Computed values

amorphous InGaZnO4 (cooled at 3 K/ps), O atom (bonded to 2 In and 1 Zn; 2.64 Å from the defect) at interstitial H (charge -1; as H on metal; nearest metals Ga at 1.6 Å, Zn at 2.0 Å, Ga at 2.7 Å, Ga at 2.8 Å and Zn at 3.0 Å) by DFT (r2SCAN) (remark: such values missed their lab check; a learned potential made the glass; usually not the lowest form at this charge) => ¹⁷O quadrupolar coupling constant C_Q 4.38 MHz, asymmetry ηQ of the quadrupole coupling tensor 0.59